SCAN+rVV10 gives YGaH6 (R-3m) (+1% biaxial strain in the (0001) plane) a V/N of 8.5 A^3/atom.
HSE03 gives Nb5Ti (Cmmm) (at 10 gigapascals) a calculated band gap of 0.00 eV.
hybrid DFT (HSE06) gives TiSc (P-3m1) (4/4 superlattice) an electronic density of states near the Fermi level (within about 0.4 eV) of 0.651 states/eV per atom, a near-E_F spin polarization of -12.82 % and a maximum atom-resolved spin moment of 0.607 μ_B.
HSEsol gives MoCa2O5 (C2) a B_0 of 84 GPa.
PET-MAD-S 1.6 (machine-learned potential) gives CdCa2Te3 (P-3m1) (remark: without LO-TO splitting) a top zone-centre optical mode of 230 cm⁻¹.
DFT (LDA) predicts that MoSbBi (I4/mmm) (at 2 GPa) has a V/N of 23.7 A^3/atom.
BEEF-vdW gives SnSiO4 (P2/c) a calculated band gap of 2.32 eV.
DFT (r2SCAN) predicts that GaAlSTe2 (Cc) has a mass density of 4.330 g/cm³, a ⟨d_NN⟩ of 2.385 angstrom, a lattice constant a of 7.213 angstrom, a b of 12.04 angstrom, a c-axis length of 7.215 angstrom and a conventional unit cell angle β of 109.9 degrees.